First-principles data

Crystal & System & Theory & Lowest optical phonon at the zone centre (negative if imaginary) [cm⁻¹] \\
\hline
layered alpha-lithium aluminum oxide & uniaxially strained by -0.5% along [0001] & rigid-ion Morse (force field) & 304.8 \\